First-principles data

Calculations on tetragonal MoPd12In3 [P4/mmm] with r²SCAN yield a magnetic moment on the molybdenum atom of 0.60 μB.